Simulation summary

We ran r²SCAN shifted to the HSE06 gap on La₂O₂(CO₃) (space group C2/c, No. 15) and found that its na(589 nm) is 1.88, its refractive index along the b axis at 589 nm is 1.88 and its refractive index at 589 nm normal to the ab plane is 1.92. We ran r²SCAN+U shifted to the HSE06 gap on Na3Co(CO3)(PO4) (space group P21) and found that its refractive index along the b axis at 589 nm is 1.56, its principal refractive index at 589 nm (5° from a) is 1.61 and its refractive index at 589 nm nearly normal to the ab plane is 1.64.